Computed values

1. rhombohedral Bi2AuK5 in #166, neutral K antisite on the Au site, 32-atom supercell, referenced to the pure elements: DFT (LDA) (remark: doubtful: it includes the strain energy of another functional's geometry) E_form 0.52 eV
2. Y3Cu4Zn2 in C2/m: r2SCAN+rVV10 density of states within about 0.2 eV of the Fermi energy 0.686 states/eV per atom